gaseous NBr2, name: nitrogen dibromide by binary-encounter-Bethe (BEB) theory on Hartree-Fock orbitals with an ωB97M-V threshold (remark: not checked against measurements) => Maxwell-averaged electron ionisation rate coefficient ⟨σv⟩ at Te = 2 eV 2.7e-16 m³/s, Maxwell-averaged electron ionisation rate coefficient ⟨σv⟩ at Te = 3 eV 2.2e-15 m³/s, Maxwell-averaged electron ionisation rate coefficient ⟨σv⟩ at Te = 5 eV 1.4e-14 m³/s, Maxwell-averaged electron ionisation rate coefficient ⟨σv⟩ at Te = 10 eV 7e-14 m³/s
low quartz (silicon dioxide), S dopant on an O site paired with H in an interstitial position, defect charge +1, C1 point symmetry by HSE06 at r²SCAN's lattice => length of the defect's H-S bond 1.361 Å
magnesia (MgO) [Fm-3m], Al dopant on a Mg site, q = +1 by HSE06 => radial distance R of the 6 nearest O atoms from Al 1.97 Å, k_stretch(Al–O) for the 6 nearest O atoms 1.0 eV/Å²
tetragonal (P42/nmc) HfO2 with In on 12.5% of the cation sites and Ta on 12.5% of the cation sites, stress-free, one quasi-random Hf24In4Ta4O64 cell by LDA (remark: the same calculation in r2SCAN+rVV10 missed its lab check; the tetragonal cell is distorted, and is tetragonal only on average) => energy relative to the polar orthorhombic Pca2_1 phase 57.2 meV per formula unit